We ran PET-MAD-S 1.6 (machine-learned potential) on rhombohedral GaAl4AsSb4 (R3m, rhombohedral) ((0001) in-plane biaxial strain of -1.5%) and found that its strain energy is 4.604 meV/atom and its mean biaxial stress (tension positive) is -1.778 GPa.

We ran rVV10 on trigonal HfZrTi2S8 (P3m1, trigonal) (-3% strain along [11-20], no Poisson relaxation) and found that its strain energy is 8.652 meV/atom and its longitudinal stress in uniaxial tension (+) or compression (−) is -4.502 GPa.

We ran MACE-MPA-0 (machine-learned potential) on AlB2-type ZrB2 (P6/mmm) (-0.5% biaxial strain in the (10-10) plane) and found that its strain energy is 0.963 meV/atom and its mean biaxial stress (tension positive) is -2.975 GPa.

When MgZn3Se3Te (Amm2) (+3% biaxial strain in the (001) plane) is calculated with GAM, the strain energy is 8.252 meV/atom and the mean biaxial stress (tension positive) is 1.643 GPa.

We ran SevenNet-l3i5 (machine-learned potential) on tetragonal ZrGeSb (P4/nmm, tetragonal) (+1% [001] uniaxial strain) and found that its strain energy is 0.910 meV/atom and its longitudinal stress in uniaxial tension (+) or compression (−) is 1.336 GPa.

We ran r²SCAN+D3(BJ)-ATM on Rb2OsO2F4 (C2/m) (+1.5% shear strain between [010] and [100]) and found that its strain energy is 0.201 meV/atom and its shearing stress (τ) is 0.266 GPa.

When Si2N2O (Cmc21) (-0.5% uniaxial strain along [001]) is calculated with PBEsol, the strain energy is 0.321 meV/atom and the longitudinal stress in uniaxial tension (+) or compression (−) is -1.491 GPa.

When chalcopyrite CuGaTe2 (I-42d) (-0.75% uniaxial strain along [001]) is calculated with PBEsol, the strain energy is 0.221 meV/atom and the longitudinal stress in uniaxial tension (+) or compression (−) is -0.350 GPa.

We ran Stillinger-Weber (force field) on CdZn4Se2Te3 (R3m) (+1% uniaxial strain along [1-100]) and found that its strain energy is 0.574 meV/atom and its longitudinal stress in uniaxial tension (+) or compression (−) is 0.676 GPa.

When tetragonal BaTiO3 (P4mm) (-2.4% biaxial strain in the (110) plane) is calculated with PBEsol, the strain energy is 13.90 meV/atom and the mean biaxial stress (tension positive) is -7.712 GPa.

When rhombohedral H3SBr (R3m, rhombohedral) (+3% strain along [1-100], no Poisson relaxation) is calculated with optB88-vdW, the strain energy is 1.740 meV/atom and the longitudinal stress in uniaxial tension (+) or compression (−) is 1.149 GPa.

We ran r2SCAN on tetragonal K3In2Br5 (I4/mmm, tetragonal) ([110]–[001] shear strain: +3.38%) and found that its strain energy is 0.455 meV/atom and its shearing stress (τ) is 0.120 GPa.